Computed values

Crystal, Case, Theory, Remark, "σ_peak (O K-edge absorption, 1st of 2 peaks) [Mb]", Absolute height of the 2nd of 2 peaks in the oxygen K-edge absorption spectrum [Mb]
InGaZnO4 in the amorphous phase, "O atom (neighbours Ga at 1.85 Å (which has 4 O), Ga at 1.93 Å (5 O), In at 2.09 Å (4 O)), defect-free, quenched sample 7, 1 eV broadening, energy scale calibrated to ZnO's measured peak", LAK with a full core hole on r2SCAN geometries, not checked against measurements; a learned potential made the glass, 1.04, 0.39